DFT results

Formula; Symmetry; System; Theory; Remark; Result
amorphous Ta2O5 with 4.7 OH per nm²; -; reaction O-H* + HfCpCl3 → O-HfCl3* + CpH (HfCpCl3 = trichloro(cyclopentadienyl)hafnium), 1.27 nm² cell; optB88-vdW//r²SCAN+rVV10; "r2SCAN+rVV10 missed its lab check on barriers; one patch of a glass that a learned potential made; other bonds change too; the slab has a lower form"; apparent activation energy relative to the separated reactants -0.81 eV
the gas-phase ligand exchange Al(CH3CH(CH3)O)(CH3)2 + SiH3N(CH3)2 → Al(N(CH3)2)(CH3)2 + SiH3OCH(CH3)2; -; -; PW6B95-D3(BJ)//ωB97X-D3(BJ); not checked against measurements; ΔH of reaction at 298 K 5.4 kJ mol⁻¹
the aqueous cleavage of the Si-N bond of Si(NH2)3-NHSiH3 (a cluster model of silicon nitride) by HF with H3O⁺; -; 3 further explicit waters, etchant at 1 mol/L, its parts already together, associative path; ωB97M-V/SMD//B3LYP-D4; this method missed its lab check; ΔE_elec of the product complex vs. separated reactants -287.1 kJ mol⁻¹
monoclinic (P21/c) Hf0.5Zr0.5O2 with Ge on 6.25% of the cation sites; -; clamped to the polar phase's (111) plane at +2% biaxial strain, in its own lowest orientation, one quasi-random Hf15Zr15Ge2O64 cell; LDA; not checked against measurements; "mean static relative permittivity at constant strain 19.7; static permittivity normal to the film at fixed strain, with its long axis at about 55° to the film's normal, its twofold axis at about 55° to the film's normal and the normal within its obtuse angle 20.1; mean high-frequency relative permittivity 5.28; lowest principal static κ at fixed strain 16.5; intermediate principal value of the clamped static dielectric tensor 20.8; maximum principal static dielectric constant, strain-clamped 21.8"
orthorhombic (Pca2_1) Hf0.5Zr0.5O2(001) ferroelectric capacitor with Ti-terminated TiN(111) electrodes at zero bias; -; 8 cation planes thick, ordered alloy, rock-salt TiN strained to fit the film, abrupt single-domain model, polarization counted from cubic fluorite, polarized from bottom to top, with one O vacancy between cation planes 6 and 7 from the bottom, on a site that is fourfold in the bulk, one per 79 Å², neutral cell, planes counted from the interface that the polarization points away from; r²SCAN+rVV10; "not checked against measurements; the film became distorted at an interface"; "Bader charge averaged over the cations in cation plane 7 2.39 e; Bader charge averaged over the cations in cation plane 8 1.96 e"
Cu (copper); Fm-3m; pair of substitutional W and F atoms on the Cu sublattice, supercell size: 108 sites; r2SCAN; this method missed its lab check on indium's pairs in Cu and Ag; maximum binding energy among the configurations examined (attraction positive) 0.165 eV
NaCu4Sb2; R-3m; r2SCAN structure; r²SCAN + spin-orbit coupling; -; "product of bulk resistivity and electron mean free path for current along a, with constant mean free path 14.2 ×10⁻¹⁶ Ω m²; resistivity–mean free path product for transport along c, constant-λ approximation 770 ×10⁻¹⁶ Ω m²; ρ·λ (constant-MFP model, with ρ taken as 3/Tr σ) 21.1 ×10⁻¹⁶ Ω m²"
thermal ALD of Ru on Ru(0001) from Ru(cymene)(tmm), then O2, then CH3OH; -; doses: 10 Pa for 2 s then 100 Pa for 10 s then 100 Pa for 10 s, with 5 s purges, cymene: p-cymene, tmm: trimethylenemethane; a mean-field microkinetic model on optB88-vdW//rev-vdW-DF2 (worse than guessing on published processes); "this model missed its lab check; the model has no sink for the precursor's carbon, so any that stays limits growth; self-limited growth"; "net growth per cycle (GPC) of Ru at 200 °C 1.1 atoms/nm²; net growth per cycle (GPC) of Ru at 300 °C 1.2 atoms/nm²; net growth per cycle (GPC) of Ru at 400 °C 0.97 atoms/nm²"
gaseous BCpCl2; -; name: dichloro(cyclopentadienyl)borane; ωB97M-V//ωB97X-D3(BJ); -; positive-ion energy change on relaxing from the neutral's geometry -0.28 eV
α-cristobalite SiO2(101) with 4.9 single silanols per nm²; -; etch step (*O)3SiBr + H2O(g) → (*O)3Si(OH) + HBr(g) (H2O replacing Br), 1.63 nm² cell; HSE06-D3(BJ)//r²SCAN+rVV10 with a ωB97M-V cluster correction; not checked against measurements; "energy change on adsorption of the intact reactant (negative if bound) -0.60 eV; energy of reaction for infinitely separated reactants and products -0.20 eV; E(adsorbed products) − E(separated reactants) -0.54 eV; E_des of the gaseous product 0.34 eV"
Si (silicon); -; complex formed by a substitutional C atom and a substitutional N atom, charge -1, atom: N with 3 Si at 1.83 Å, part of the defect; r²SCAN ΔSCF; "such values missed their lab check; one k-point can split like atoms by about 0.3 eV"; "ΔEB(N 1s) relative to N_Si (q = -1) 0.28 eV; initial-state component of the N 1s XPS chemical shift, referenced to nitrogen substituting for silicon in the -1 charge state 0.15 eV; final-state relaxation contribution to the N 1s BE shift (reference: N on the Si sublattice at charge -1) 0.13 eV"
gas-phase ligand exchange between Co(CH2CHCH2)(CO)3 and Al(CH3)2Cl to form CoCl(CO)3 and Al(CH2CHCH2)(CH3)2; -; -; CCSD(T)//ωB97X-D3(BJ); "not checked against measurements; a large T1 diagnostic"; ΔH of reaction at 298 K 162.7 kJ mol⁻¹
gaseous CuCp(SMe2)⁺; -; doublet, cation of: (cyclopentadienyl)(dimethyl sulfide)copper; ωB97X-D3(BJ); -; "shortest centre–ligand Cu–C bond distance 2.205 Å; maximum Cu–C distance (central atom to ligand) 2.273 Å; interatomic distance d(Cu-S) 2.208 Å; cyclopentadienyl–copper–sulfur angle 167 deg"
free-standing β-Ga2O3 (-201) slab (C2/m phase) with 6 cation layers; -; Miller indices referred to a 12.2 × 3.0 × 5.8 Å cell, 2×1 surface cell, 2 H2O adsorbed per 45 Å² cell on each surface; r²SCAN+rVV10; "the same calculation in HSE06 missed its lab check; sensitive to the arrangement of H; the k-mesh can miss a band edge"; mean bulk-based ionization potential (IP) of the top and bottom surfaces 8.00 eV
phosphorus substituted for titanium at the (011) twin boundary in C54-structured TiSi2; -; substituting on the most compressed Ti site, one solute atom per 1.13 nm², with a the shortest axis and c the longest; r2SCAN; not checked against measurements; ΔE_seg from a substitutional site in bulk TiSi2 (negative = attractive) -0.20 eV
amorphous oxide with a metal composition of In:Ga:Zn = 3:1:2; -; "O atom (of a hydroxyl; neighbours Ga at 1.91 Å (which has 4 O), Zn at 1.92 Å (4 O); H at 0.988 Å; 0.99 Å from the defect) at interstitial H (charge +1; as a hydroxyl; nearest metals Zn at 2.2 Å, Ga at 2.5 Å, Ga at 2.8 Å, Zn at 2.8 Å and In at 3.0 Å), convolved with a 1 eV broadening function, energies calibrated on the observed peak of ZnO"; r²SCAN with half a core hole; "such values missed their lab check; a learned potential made the glass"; "O K-edge absorption onset at a cross section of 0.25 Mb 533.76 eV; normalized first moment of the O K-edge XAS spectrum over 528–548 eV 540.18 eV; energy position of peak 1 of 2 in the O K-edge X-ray absorption near-edge structure 539.0 eV; absorption peak position E_peak at the O K edge (peak 2 of 2) 543.5 eV"